First-principles data

Calculations on Ga_Al (next to 6 Al and 6 Nb) in Nb3Al5 (space group P4/mmm) (1 of 20 replaced) with HSE06 yield a density of states within about 0.4 eV of the Fermi energy of 0.342 states/eV per atom.

With MS-B86bl, we obtain for Ni_Au in V4AuC3 (space group P63/mmc) (25% Ni doping) a density of states within about 0.4 eV of the Fermi energy of 0.580 states/eV per atom.

Calculations on Ti_Fe in Fe2B (space group I4/mcm) (1 of 16 replaced) with SOGGA yield a density of states within about 0.4 eV of the Fermi energy of 0.859 states/eV per atom, a near-EF spin polarization of -9.28 %, a net spin magnetic moment per cell of 22.88 Bohr magnetons and a largest atomic spin magnetic moment of 1.842 Bohr magnetons.

Calculations on Hf substituting for Nb (3-fold site) in Nb4GaC3 (space group P63/mmc) (12.5% Hf) with vdW-DF-C09 yield a density of states within about 0.4 eV of the Fermi energy of 0.269 states/eV per atom.

With r2SCAN, we obtain for Ta substituting for Mo in VMoO5 (space group P4/n) (1 in 4) a density of states within about 0.4 eV of the Fermi energy of 0.128 states/eV per atom, a near-EF spin polarization of 98.20 %, a net spin magnetic moment per cell of 3 Bohr magnetons and a largest atomic spin magnetic moment of 0.544 Bohr magnetons.

Calculations on GeCr2VSe2S4 (space group P1) with BEEF-vdW yield a density of states within about 0.4 eV of the Fermi energy of 0.401 states/eV per atom, a near-EF spin polarization of 61.30 % and a largest atomic spin magnetic moment of 2.822 Bohr magnetons.

Calculations on NiAg11Sn4 (space group Pmm2) with SOGGA yield a density of states within about 0.4 eV of the Fermi energy of 0.338 states/eV per atom.

Calculations on Mg4Zr4ZnCd (space group Cmmm) with LDA yield a density of states within about 0.4 eV of the Fermi energy of 0.838 states/eV per atom.

Calculations on Os substituting for Fe in FePd5Au2 (space group I4/mmm) (1 in 4) with r2SCAN yield a density of states within about 0.4 eV of the Fermi energy of 0.870 states/eV per atom, a near-EF spin polarization of -5.19 %, a net spin magnetic moment per cell of 1.77 Bohr magnetons and a largest atomic spin magnetic moment of 3.643 Bohr magnetons.

Calculations on UNi4Zn (space group F-43m) with rMS-RPBEl yield a density of states within about 0.4 eV of the Fermi energy of 1.396 states/eV per atom.

Calculations on P substituting for C (site 5 of 6) in HfTa2Nb3C6 (space group P3m1) (1 in 24) with r2SCAN yield a density of states within about 0.4 eV of the Fermi energy of 0.286 states/eV per atom.

Calculations on Sr3Ta2O7 (space group I4/mmm) with HSE06 yield a density of states within about 0.4 eV of the Fermi energy of 0.188 states/eV per atom.